- rhombohedral NaAlO2 (R3m), under 4.5 GPa pressure: DFT (PBE) lattice constant a 2.878 Å, lattice constant c 17.24 Å, density 3.302 g/cm³, mean distance to the nearest neighbour 1.983 Å, mean distance from the Na site to its first shell of neighbours 2.139 Å; vs experiment: NaAlO2 (β, Pna21) at ambient pressure: density 2.74 g/cm³